Computed values

Mo(C6H6)_ads → Mo_ads + C6H6_ads on molybdenum (111) by RPBE//rev-vdW-DF2 (remark: this method puts whole depositions too far uphill) → ΔEr (each adsorbed species calculated separately) 0.84 eV
the reaction CH3CH(CH3)OH* → CH3CH(CH2)OH* + H* on Ru(0001) by rev-vdW-DF2 (remark: not checked against measurements) → ΔEr (each adsorbed species calculated separately) -0.24 eV
methylated amorphous SiO2 (a model of SiOCH), with 2.8 Si-CH3 and 1.4 OH per nm², reaction butanal → C4H8O(CH3)* (in which the surface's Si-C bond parts, with what it took from the surface in brackets), 1.45 nm² cell by ωB97M-V//r2SCAN+rVV10 (remark: not checked against measurements; one patch of a glass that a learned potential made; the slab may have a lower form) → energy of the adsorbed products relative to the separated reactants -1.72 eV